DFT results

an O vacancy in amorphous InGaZnO4 (cooled at 270 K/ps), 168-atom sample no. 5, Fermi level at the conduction band minimum, against ½O2
functional: HSE06 (relaxed in HSE06)
remark: a learned potential made the glass; not checked against measurements
formation energy of the energetically most favourable site, charge 0: 2.08 eV

V_O in a-In-Ga-Zn-O (In:Ga:Zn = 4:1:1), 174-atom sample no. 5, Fermi level at the conduction band minimum, against ½O2
functional: HSE06 (relaxed in HSE06)
remark: a learned potential made the glass; not checked against measurements; corrected for the glass's own relaxation
formation energy of the energetically most favourable site, charge +2: 1.65 eV

hydrogen interstitial defect in amorphous In-Ga-Zn oxide of metal composition In:Ga:Zn = 1:4:1, 174-atom sample no. 6, Fermi level at the conduction band minimum, against ½H2
functional: HISS
remark: a learned potential made the glass; not checked against measurements; includes a lasting rearrangement of the glass
formation energy E_f at the most favorable site for OH with two neighboring trapped electrons at charge -1: -0.83 eV

hydrogen interstitial defect in amorphous In-Ga-Zn oxide of metal composition In:Ga:Zn = 2:3:1, 174-atom sample no. 2, Fermi level at the conduction band minimum, against ½H2
functional: DFT (r2SCAN)
remark: a learned potential made the glass; not checked against measurements
formation energy of the energetically most favourable site, charge +1: -1.62 eV
defect formation energy at the lowest-energy site (q = -1, only the hydride counted for q = -1): 0.55 eV

oxygen vacancy (V_O) in amorphous indium gallium oxide with In:Ga = 2:1, 180-atom sample no. 4, Fermi level at the conduction band minimum, against ½O2
functional: hybrid DFT (HSE06)
remark: a learned potential made the glass; not checked against measurements
formation energy of the energetically most favourable site, charge +2: 1.51 eV
formation energy of the energetically most favourable site, charge 0: 2.76 eV

V_O in a-In-Ga-Zn-O (In:Ga:Zn = 1:2:1), 171-atom sample no. 4, Fermi level at the conduction band minimum, against ½O2
functional: hybrid DFT (HSE06)
remark: a learned potential made the glass; not checked against measurements
formation energy of the energetically most favourable site, charge +2: 2.05 eV
formation energy of the energetically most favourable site, charge 0: 2.67 eV

interstitial H in amorphous In-Ga oxide (In:Ga = 3:1), 180-atom sample no. 7, Fermi level at the conduction band minimum, against ½H2
functional: HSE06 (relaxed in HSE06)
remark: a learned potential made the glass; not checked against measurements; includes a lasting rearrangement of the glass
formation energy E_f at the most favorable site for OH with two neighboring trapped electrons at charge -1: 0.32 eV

H_i in a-Ga₂O₃, 180-atom sample no. 5, Fermi level at the conduction band minimum, against ½H2
functional: HISS
remark: a learned potential made the glass; not checked against measurements
formation energy of the energetically most favourable site, charge +1: 0.15 eV
defect formation energy at the lowest-energy site (q = -1, only the hydride counted for q = -1): -0.66 eV

hydrogen interstitial defect in amorphous In-Ga-Zn oxide of metal composition In:Ga:Zn = 1:1:4, 156-atom sample no. 4, Fermi level at the conduction band minimum, against ½H2
functional: hybrid DFT (HSE06)
remark: a learned potential made the glass; not checked against measurements
formation energy of the energetically most favourable site, charge +1: -0.85 eV
defect formation energy at the lowest-energy site (q = -1, only the hydride counted for q = -1): 0.15 eV

hydrogen interstitial defect in amorphous In-Ga-Zn oxide of metal composition In:Ga:Zn = 5:1:6, 162-atom sample no. 7, Fermi level at the conduction band minimum, against ½H2
functional: HISS
remark: a learned potential made the glass; not checked against measurements; includes a lasting rearrangement of the glass
formation energy E_f at the most favorable site for OH with two neighboring trapped electrons at charge -1: -0.43 eV

H at an interstitial site in amorphous Ga-Zn oxide (Ga:Zn = 5:1 at. ratio), 174-atom sample no. 3, Fermi level at the conduction band minimum, against ½H2
functional: DD-PBE0
remark: a learned potential made the glass; not checked against measurements; includes a lasting rearrangement of the glass
formation energy E_f at the most favorable site for OH with two neighboring trapped electrons at charge -1: -0.33 eV

hydrogen interstitial defect in amorphous In-Ga-Zn oxide of metal composition In:Ga:Zn = 2:1:3, 162-atom sample no. 4, Fermi level at the conduction band minimum, against ½H2
functional: HSE06 (relaxed in HSE06)
remark: a learned potential made the glass; not checked against measurements
formation energy of the energetically most favourable site, charge +1: -1.31 eV
defect formation energy at the lowest-energy site (q = -1, only the hydride counted for q = -1): 0.80 eV
formation energy E_f at the most favorable site for OH with two neighboring trapped electrons at charge -1: 0.03 eV